CrF7KW (Cm) / r²SCAN+U / magnetic moment: 0.0 Bohr magnetons per atom